crystal  space group  theory  shear modulus [GPa]  modulus of elasticity [GPa]  transverse contraction ratio  mass density [g/cc]  bulk modulus of elasticity [GPa]  elastic anisotropy index Aᵁ  experiment
BaRhTaO6  P312  r²SCAN  34.1  91.3  0.34  6.20  88.4  1.5  -
LuNi4As2  P42/mnm  r²SCAN  68.0  179  0.32  9.81  165  0.21  -
La2Zn5Si3  P4mm  r²SCAN  54.8  136  0.24  6.14  86.9  0.32  -
Ag2In2GeO6  C2/m  r²SCAN  30.8  83.0  0.35  6.37  74.0  16  -
Pd7P3  R-3  r²SCAN  29.0  82.0  0.42  9.42  162  0.96  Pd7P3 (rhombohedral, R3): density = 9.53 g/cm³ (X-ray density, X-ray diffraction)
Co4Si5  P21/m  r²SCAN  120  298  0.25  5.85  195  0.37  -
Hf2Ni2Zn3  C2/m  r²SCAN  63.1  165  0.31  10.7  143  0.59  -
Ir2NiSi  I4/mcm  r²SCAN  108  286  0.33  15.1  276  0.40  -